{"compound": "monoclinic hafnia", "system": "fluorine substitutional on oxygen paired with a niobium substitutional on hafnium, charge +1, spin 1/2, on the O site with 3 Hf at a mean 2.08 Å, about C1 symmetry, nucleus: Hf with 7 O at 2.04 to 2.25 Å, 3.56 Å from the atom with the most spin", "method": "PBEsol on HSE06 geometries", "net spin on the atom (in its Voronoi cell) [electrons]": 0.006}
{"compound": "cubic diamond (carbon)", "system": "magnesium-vacancy complex, charge +1, spin 3/2, about C2h symmetry, nucleus: C with 3 C at 1.49 to 1.51 Å and 1 Mg at 2.10 Å, with the most spin, mean of 2 alike", "method": "r2SCAN on HSE06 geometries", "remark": "a state with opposed spins is lower; the ground state is unsure", "net spin on the atom (in its Voronoi cell) [electrons]": 0.496}
{"compound": "diamond-cubic Ge", "space_group": "Fd-3m", "system": "In on Ge's site next to a vacancy of Ge, at the measured lattice, charge -2, spin 1/2, about C2h symmetry, nucleus: Ge with 3 Ge at 2.45 to 2.50 Å and 1 In at 2.86 Å, with the most spin, mean of 4 alike", "method": "r2SCAN on HSE06 geometries", "remark": "probably depends on the cell's size; sensitive to the k-mesh", "net spin on the atom (in its Voronoi cell) [electrons]": 0.092}
{"compound": "monoclinic ZrO2", "space_group": "P21/c", "system": "F on O's site next to interstitial F, charge +1, spin 1/2, on the O site with 3 Zr at a mean 2.09 Å, about C1 symmetry, nucleus: F with 1 O at 2.09 Å, 3 Zr at 2.18 to 2.63 Å and 1 F at 2.24 Å, part of the defect, 2.09 Å from the atom with the most spin", "method": "r2SCAN on HSE06 geometries", "net spin on the atom (in its Voronoi cell) [electrons]": 0.137}
{"compound": "rutile SnO2", "space_group": "P42/mnm", "system": "Cr on Sn's site, charge -1, spin 3/2, about D2h symmetry, nucleus: Sn with 6 O at 2.03 to 2.09 Å, 3.68 Å from the atom with the most spin, mean of 4 alike", "method": "DD-PBE0 on HSE06 geometries", "net spin on the atom (in its Voronoi cell) [electrons]": 0.002}
{"compound": "cubic gallium(III) phosphide", "system": "gold substitutional on gallium, charge -1, spin 1/2, about Cs symmetry, nucleus: P with 4 Ga at 2.36 to 2.38 Å, 7.69 Å from the atom with the most spin, mean of 2 alike", "method": "DD-PBE0 on HSE06 geometries", "net spin on the atom (in its Voronoi cell) [electrons]": 0.024}
{"compound": "IGZO (InGaZnO₄)", "space_group": "P2/m", "system": "technetium substitutional on gallium, Ga and Zn ordered in rows, charge +1, spin 3/2, about Cs symmetry, nucleus: In with 6 O at 2.13 to 2.23 Å, 3.66 Å from the atom with the most spin, mean of 2 alike", "method": "HSE06", "net spin on the atom (in its Voronoi cell) [electrons]": 0.004, "net s spin on the atom (in its PAW sphere) [electrons]": 0.002, "net p spin on the atom (in its PAW sphere) [electrons]": 0.002, "net d spin on the atom (in its PAW sphere) [electrons]": 0.001}
{"compound": "HZO (HfZrO₄)", "space_group": "Pc", "system": "chromium substitutional on hafnium, polar orthorhombic phase, Hf and Zr in alternate (001) planes, charge -1, spin 3/2, about C1 symmetry, nucleus: Cr with 6 O at 1.94 to 2.21 Å, part of the defect and with the most spin", "method": "DD-PBE0 on HSE06 geometries", "net spin on the atom (in its Voronoi cell) [electrons]": 2.880}
{"compound": "4H-silicon carbide", "system": "silicon antisite on the carbon site paired with the carbon self-interstitial, 4H polytype, charge +1, spin 1/2, on the quasi-cubic site of C, about Cs symmetry, nucleus: Si with 1 C at 1.90 Å and 4 Si at 2.18 to 2.33 Å, part of the defect, 1.9 Å from the atom with the most spin", "method": "DD-PBE0 on HSE06 geometries", "remark": "this charge is never the stable one", "net spin on the atom (in its Voronoi cell) [electrons]": 0.033}
{"compound": "low quartz (silicon dioxide)", "system": "osmium substitutional on silicon, charge +2, spin 1, about C2 symmetry, nucleus: Si with 4 O at 1.58 to 1.74 Å, 3.25 Å from the atom with the most spin, mean of 2 alike", "method": "DD-PBE0 on HSE06 geometries", "remark": "the ground state is unsure", "net spin on the atom (in its Voronoi cell) [electrons]": 0.005}
{"compound": "cubic indium(III) phosphide", "space_group": "F4̄3m", "system": "sulfur substitutional on phosphorus paired with a phosphorus vacancy defect, charge +1, spin 1/2, about C1 symmetry, nucleus: P with 4 In at 2.54 to 2.58 Å, 6.43 Å from the atom with the most spin", "method": "HSE06", "remark": "this charge is never the stable one", "net spin on the atom (in its Voronoi cell) [electrons]": 0.053, "net s spin on the atom (in its PAW sphere) [electrons]": 0.006, "net p spin on the atom (in its PAW sphere) [electrons]": 0.025, "net d spin on the atom (in its PAW sphere) [electrons]": 0.001}
{"compound": "wurtzite zinc(II) oxide", "system": "silver substitutional on zinc paired with a zinc vacancy defect, charge 0, spin 1/2, about Cs symmetry, nucleus: Ag with 4 O at 1.89 to 2.29 Å, part of the defect, 4.58 Å from the atom with the most spin", "method": "HSE06", "net spin on the atom (in its Voronoi cell) [electrons]": 0.000}
{"compound": "anatase TiO2", "space_group": "I41/amd", "system": "vanadium (V, which isn't a vacancy) on Ti's site, charge -1, spin 1, about C2v symmetry, nucleus: V with 6 O at 1.93 to 2.07 Å, part of the defect and with the most spin", "method": "HSE06", "net spin on the atom (in its Voronoi cell) [electrons]": 1.801, "net s spin on the atom (in its PAW sphere) [electrons]": 0.010, "net p spin on the atom (in its PAW sphere) [electrons]": 0.014, "net d spin on the atom (in its PAW sphere) [electrons]": 1.778}
{"compound": "w-aluminum nitride", "system": "lithium substitutional on aluminum paired with a lithium substitutional on aluminum, charge -1, spin 1/2, about C1 symmetry, nucleus: N with 1 N at 1.40 Å, 2 Al at 1.93 to 1.94 Å and 1 Li at 2.03 Å, 1.4 Å from the atom with the most spin", "method": "r2SCAN on HSE06 geometries", "remark": "the ground state is unsure", "net spin on the atom (in its Voronoi cell) [electrons]": 0.373}
{"compound": "silicon-I", "system": "substitutional aluminum paired with substitutional tellurium, charge 0, spin 1/2, about C3v symmetry, nucleus: Si with 4 Si at 2.36 Å, 4.26 Å from the atom with the most spin, mean of 3 alike", "method": "PBEsol on HSE06 geometries", "remark": "the cell is far too small for this state", "net spin on the atom (in its Voronoi cell) [electrons]": 0.003}
{"compound": "Si2N2O", "space_group": "Cmc21", "system": "C on N's site next to O on N's site, charge +1, spin 1/2, about C1 symmetry, nucleus: Si with 1 O at 1.61 Å, 2 N at 1.72 to 1.73 Å and 1 C at 1.81 Å, 1.81 Å from the atom with the most spin", "method": "PBEsol on HSE06 geometries", "net spin on the atom (in its Voronoi cell) [electrons]": 0.012}
{"compound": "tetragonal SrTiO3", "space_group": "I4/mcm", "system": "Os on Ti's site, charge +2, spin 1, about C1 symmetry, nucleus: Ti with 6 O at 1.88 to 2.01 Å, 3.94 Å from the atom with the most spin", "method": "DD-PBE0 on HSE06 geometries", "remark": "some of the distortion may be the host's own", "net spin on the atom (in its Voronoi cell) [electrons]": 0.009}
{"compound": "hexagonal lanthana", "system": "hafnium substitutional on lanthanum paired with a hafnium substitutional on lanthanum, charge +1, spin 1/2, about C1 symmetry, nucleus: Hf with 6 O at 2.10 to 2.15 Å, part of the defect, 3.96 Å from the atom with the most spin", "method": "DD-PBE0 on HSE06 geometries", "remark": "this charge is never the stable one", "net spin on the atom (in its Voronoi cell) [electrons]": 0.005}
{"compound": "zinc-blende SiGe", "system": "cobalt substitutional on silicon, an ordered alloy, charge -1, spin 1, about Cs symmetry, nucleus: Si with 4 Ge at 2.39 to 2.41 Å, 3.93 Å from the atom with the most spin, mean of 4 alike", "method": "HSE06", "net spin on the atom (in its Voronoi cell) [electrons]": 0.017, "net s spin on the atom (in its PAW sphere) [electrons]": 0.002, "net p spin on the atom (in its PAW sphere) [electrons]": 0.004, "net d spin on the atom (in its PAW sphere) [electrons]": 0.001}
{"compound": "corundum (aluminum oxide)", "system": "carbon substitutional on aluminum paired with a hafnium substitutional on aluminum, charge +1, spin 1/2, about C3 symmetry, nucleus: Al with 6 O at 1.77 to 2.21 Å, 3.0 Å from the atom with the most spin, mean of 3 alike", "method": "r2SCAN on HSE06 geometries", "remark": "this charge is never the stable one", "net spin on the atom (in its Voronoi cell) [electrons]": 0.003}
{"compound": "hexagonal germania", "system": "hafnium substitutional on germanium, charge +1, spin 1/2, about C1 symmetry, nucleus: Hf with 4 O at 1.90 to 2.11 Å, part of the defect, 2.11 Å from the atom with the most spin", "method": "PBEsol on HSE06 geometries", "net spin on the atom (in its Voronoi cell) [electrons]": -0.016}
{"compound": "beta-silicon nitride", "space_group": "P6₃/m", "system": "carbon substitutional on nitrogen paired with a silicon antisite on the nitrogen site, charge -1, spin 1/2, on the N site with 3 Si at a mean 1.73 Å and the N site with 3 Si at a mean 1.73 Å, about C1 symmetry, nucleus: Si with 4 N at 1.69 to 1.73 Å, 2.99 Å from the atom with the most spin", "method": "PBEsol on HSE06 geometries", "remark": "this charge is never the stable one", "net spin on the atom (in its Voronoi cell) [electrons]": 0.014}
{"compound": "hafnium orthosilicate (HfSiO₄)", "space_group": "I4₁/amd", "system": "fluorine substitutional on oxygen paired with an oxygen vacancy defect, charge -2, spin 1/2, about Cs symmetry, nucleus: Hf with 7 O at 2.20 to 2.72 Å and 1 Si at 2.51 Å, with the most spin", "method": "HSE06", "net spin on the atom (in its Voronoi cell) [electrons]": 0.446, "net s spin on the atom (in its PAW sphere) [electrons]": 0.002, "net p spin on the atom (in its PAW sphere) [electrons]": 0.006, "net d spin on the atom (in its PAW sphere) [electrons]": 0.353}
{"compound": "wurtzite GaN", "space_group": "P63mc", "system": "Sc on Ga's site next to a vacancy of Ga, charge -2, spin 1/2, about C1 symmetry, nucleus: Sc with 4 N at 1.94 to 2.17 Å, part of the defect, 4.59 Å from the atom with the most spin", "method": "PBEsol on HSE06 geometries", "net spin on the atom (in its Voronoi cell) [electrons]": 0.002}